Formula & Space group & System & lab value & Functional & Remark & Result \\
\hline
non-crystalline In–Ga–Zn oxide with [In]:[Ga]:[Zn] = 1:3:6 & - & O atom (bonded to 1 In, 1 Ga and 1 Zn; to 1 In, 2 Ga and 1 Zn without the defect; 3.49 Å from the defect) at an O vacancy (charge +2; the missing O was bonded to 2 Ga and 1 Zn; nearest metals Ga at 1.6 Å, Ga at 2.0 Å, Zn at 2.4 Å, Ga at 3.3 Å and Zn at 3.3 Å) & - & r2SCAN & such values missed their lab check; a learned potential made the glass; includes a lasting rearrangement of the glass & ¹⁷O C_Q 5.04 MHz; electric field gradient asymmetry parameter 0.62 \\
gaseous Se(NH2)(NHtBu) & - & name: amido(tert-butylamido)selenium & - & binary-encounter-Bethe (BEB) theory on G0W0 levels//ωB97X-D3(BJ) & not checked against measurements & k$_{iz}$ (Maxwellian, T$_e$ = 2 eV) 7.8e-16 m³/s; k$_{iz}$ (Maxwellian, T$_e$ = 3 eV) 5.4e-15 m³/s; k$_{iz}$ (Maxwellian, T$_e$ = 5 eV) 3.2e-14 m³/s; k$_{iz}$ (Maxwellian, T$_e$ = 10 eV) 1.6e-13 m³/s \\
pristine palladium (111) substrate & - & surface Pd atom (bonded to 9 Pd, and to N of the adsorbate; 0.1 Å above the adsorbate-free surface's top heavy atom; one of 2 alike) beside the adsorbed product of the step N2H4 → NHNH2* + H* (N2H4 dissociates at a bond to H), θ = 0.95 nm⁻² & - & r2SCAN on r2SCAN+rVV10 geometries & the product may have lower forms & Bader atomic charge q(Pd) in the electronic ground state 0.10 e; net Bader charge of the core-ionized palladium atom, core-hole charge included 0.25 e \\
dissociation of MoO$_2$(acac)2* into MoO(acac)2* and O* on Mo(110) predosed with 14.3 Zn per nm² & - & 1.75 nm² cell, acac: acetylacetonate & - & RPBE//rev-vdW-DF2 & the reactant is unbound in this method, so this means little & activation energy from the adsorbed reactant 2.10 eV \\
zinc-blende CdTe & F-43m & As on Te's site, net spin 1 μB at charge 0 and 0 μB at charge -1 & CdTe (F-43m): defect level above the valence band 92 meV (for As, acceptor, Te site, photoluminescence), defect level above the valence band 92 meV (for As, shallow acceptor, Te site) & DD-r2SCAN & one charge is never the lowest (negative U) & acceptor ionization energy (-1/0) 0.25 eV; (-1/0) thermodynamic transition level below the conduction band edge 1.55 eV \\
monoclinic HfO2 & P21/c & Sn on Hf's site next to Zr on Hf's site, charge -1, spin 1/2, about C1 symmetry, nucleus: Zr with 7 O at 2.02 to 2.27 Å, part of the defect, 3.87 Å from the atom with the most spin & - & DD-PBE0 on HSE06 geometries & this charge is never the stable one & quadrupole interaction constant eQV_zz/h for zirconium-91 -26.8 MHz; Voronoi spin population of the atom 0.017 electrons \\
gas-phase oxidative addition Ir(C$_2$H$_4$)(acac) + CH$_4$ → IrH(C$_2$H$_4$)(acac)(CH$_3$) & - & acac: acetylacetonate & - & PBE0-D3(BJ)//ωB97X-D3(BJ) & the same calculation in ωB97M-V missed its lab check on transition metals' reaction enthalpies & Δ$_r$H(298 K) -96.3 kJ mol⁻¹ \\
the intermediate in the aqueous oxidation of the Si-Si bond of Si(OH)2-Si on an edge of a ten-atom cage cut from silicon and capped with H, as on a (100) face (a cluster model of silicon) by H2O2 with NH3 & - & 3 further explicit waters, etchant at 1 mol/L, its parts already together, multistep oxidation; at this point: adduct & - & ωB97M-V/SMD//B3LYP-D4 & - & Wiberg bond index of the Si–Si bond to the leaving group 0.84; IAO atomic charge at the Si centre 1.15 e; IAO charge on the leaving Si -0.04 e \\
AlN & P6$_3$mc, #186 & cleavage along a (10$\bar{1}$0) plane doped with Bi at N sites, wurtzite phase, Bi areal density 1.62 nm⁻², i.e. 1 per 4 in-plane primitive cells, no net charge, cleavage between atomic layers separated by 1.79 Å, mixed Al/N termination on each side & - & r2SCAN & on a k-mesh that may miss the band edges & calculated E$_g$ (rigid opening δ = 0.25 Å) 2.42 eV; calculated E$_g$ (rigid opening δ = 0.45 Å) 2.08 eV; calculated E$_g$ (rigid opening δ = 0.65 Å) 1.72 eV; calculated E$_g$ (rigid opening δ = 0.9 Å) 1.30 eV; calculated E$_g$ (rigid opening δ = 1.4 Å) 0.72 eV; calculated E$_g$ (rigid opening δ = 2.2 Å) 0.34 eV \\
an extra Co atom in amorphous AlN & - & charge +3, Fermi level at mid-gap, mean over cells' lowest sites & - & HSE06 on r2SCAN geometries & not checked against measurements; a learned potential made the glass; charge or spin leaves the guest in some cells & solution energy relative to a free Co atom -0.24 eV \\
shorted parallel-plate capacitor made of (0001)-oriented WZ ZnO and (111)-oriented, vanadium-terminated VN electrodes & - & film: 8 cation layers, single domain, electrodes: rock-salt VN strained to film & - & r2SCAN+rVV10 & not checked against measurements & algebraically smaller principal strain of the electrode made commensurate with the film (compression negative) -3.5 %; higher principal epitaxial strain of the electrode on the film (tensile positive) -3.5 % \\
reaction of H$_3$O⁺(aq) with the TiO$_2$ model cluster Ti(OH)$_3$-OTi(OH)$_3$ that hydrolyzes the Ti–O bond & - & 1 M etchant, +2 explicit H2O, hydrolytic cleavage & - & ωB97M-V/SMD//B3LYP-D4 & this method missed its lab check; the metal has fewer neighbors than in many solids, so may react far more easily than its film; the metal may hold too few waters; ωB97M-V's barriers on metals are below measured ones; forms with a further bridge, which can be much lower, were left out & ΔG‡ at 25 °C (maximum rise in G from the reactants or any prior minimum) 31.9 kJ mol⁻¹; log10(k$_{Eyring}$/s⁻¹) per bond at 25 °C with 1 mol/L etchant 7.2 \\
zinc blende Si$_{0.5}$Ge$_{0.5}$ & - & P-for-Ge substitution complexed with a Sb-for-Si substitution, an ordered alloy, charge +1, spin 1/2, about C3v symmetry, nucleus: Ge with 3 Si at 2.38 to 2.39 Å and 1 Sb at 2.61 Å, 4.43 Å from the atom with the most spin, mean of 3 alike & - & HSE06 & the isotropic part lacks core polarization & isotropic ⁷³Ge hyperfine constant -2.39 MHz; uniaxial part (A∥ − A$_{iso}$)/2 of the Ge-73 hyperfine tensor -1.73 MHz \\
hydroxylated wurtzite ZnO(0001), with 5.6 bridging OH per nm² & - & Cl atom (bonded to Si; accepting an H bond from O) of intact adsorbed SiHCl3, coverage 0.92 per nm² & - & r2SCAN on r2SCAN+rVV10 geometries & the slab has an unscreened polarization field; at best metastable, as a reacted form is lower; a bond of the surface opens & Bader atomic charge q(Cl) in the electronic ground state -0.74 e; net Bader charge of the core-ionized chlorine atom, core-hole charge included 0.01 e; Bader electrons gained by the adsorbate upon core-hole creation (overestimates the charge transfer) 0.16 \\
gaseous Si(nBu)F2 & - & name: butyldifluorosilicon & - & binary-encounter-Bethe (BEB) theory on G0W0 levels//ωB97X-D3(BJ) & not checked against measurements & energy of the electron-impact ionisation cross-section maximum 82 eV \\
thermal ALD of Ru on Ru(10-11) from Ru(PhEt)(chd), then O2 & - & doses: 10 Pa for 2 s then 100 Pa for 10 s, with 5 s purges, PhEt: ethylbenzene, chd: 1,3-cyclohexadiene & - & a mean-field microkinetic model on r2SCAN+rVV10//rev-vdW-DF2 (worse than guessing on published processes) & this model missed its lab check; the model has no sink for the precursor's carbon, so any that stays limits growth; saturation is unsure, as dense layers rebuild the surface; self-limited growth & net Ru GPC at 300 °C 3.1 atoms/nm²; net Ru GPC at 400 °C 2.6 atoms/nm² \\
gas-phase electron-impact process Pt(CO)$_2$·py + e⁻ → Pt(CO)$_2$⁺ + py + 2 e⁻ & - & py: pyridine & - & ωB97M-V//ωB97X-D3(BJ) & not checked against measurements; far from the other functionals & reaction threshold energy from thermochemistry at 0 K 9.27 eV \\
GaAl7N8 & Cm & interstitial Ar, an ordered alloy & - & r2SCAN & this charge state isn't settled & Bader charge of the Ar atom in charge state -2 -0.20 e \\
BP & F$\bar{4}$3m, #216 & substitutional N on the P site at the P-core 30° Shockley partial, Burgers vector 1/6⟨112⟩, line along ⟨110⟩, glide plane (111), core structure: glide set, with its core atoms paired along the line, one defect per 12.8 Å of line & - & HSE06 on r2SCAN geometries & the same calculation in r2SCAN missed its lab check in Si; includes the potential of a charged line, which depends on the cell & binding energy to the dislocation (positive = attractive) at a Fermi level 0.16 eV above the VBM 0.76 eV; binding energy to the dislocation (positive = attractive) at a Fermi level 1.68 eV above the VBM 2.20 eV \\
ordered Ge$_{0.25}$Si$_{0.75}$ & P$\bar{4}$m2, #115 & Mg-for-Si substitution, ordered alloy, 2g site coordinated by 2 Si and 2 Ge, mean distance 2.38 Å & - & HSE06 & - & shortest Mg–Si separation, defect charge -1 2.50 angstrom; Mg off-site displacement, q = -1 0.04 angstrom; shortest Mg–Ge separation, defect charge -2 2.50 angstrom; Mg off-site displacement, q = -2 0.02 angstrom \\
amorphous In2O3 & - & In atom (bonded to 6 O at 2.12 to 2.53 Å), defect-free, quenched sample 5 & - & r2SCAN with semicore states & such values missed their lab check, which had only other elements; a learned potential made the glass & nuclear quadrupole interaction constant C_Q(¹¹⁵In) -165 MHz \\
amorphous ternary oxide containing indium and zinc in a mole ratio of 2 to 1 & - & O atom (bonded to 3 In; to 3 In and 1 Zn without the defect; 2.55 Å from the defect) at an O vacancy (charge 0; the missing O was bonded to 4 In; nearest metals In at 2.0 Å, In at 2.0 Å, In at 2.5 Å, In at 2.6 Å and In at 3.3 Å) & - & r2SCAN & such values missed their lab check; a learned potential made the glass; it may ionize in a larger cell; includes a lasting rearrangement of the glass & ¹⁷O C_Q 4.54 MHz; electric field gradient asymmetry parameter 0.29 \\
non-crystalline In–Ga–Zn oxide with [In]:[Ga]:[Zn] = 2:1:3 & - & O atom (bonded to 2 In and 2 Zn; 2.59 Å from the defect) at interstitial H (charge -1; as a hydroxyl; nearest metals Zn at 2.5 Å, In at 2.5 Å, Zn at 2.5 Å, Zn at 2.6 Å and In at 2.7 Å) & - & HSE06 on r2SCAN geometries & such values missed their lab check; a learned potential made the glass; it may ionize in a larger cell; metals trap two of the electrons, and in HSE06 such forms are almost never as stable as charge +1 & ¹⁷O C_Q -1.68 MHz \\
α-AlF$_3$(01$\bar{1}$2), six-coordinated site & - & reaction Al(OiPr)2* + F* → Al vacancy + AlF(OiPr)2(g) at a top Al atom (originally bonded to 6 F), cell area 1.92 nm² & - & rev-vdW-DF2//r2SCAN+rVV10 & not checked against measurements; a state may be metastable & etch product desorption energy 5.32 eV \\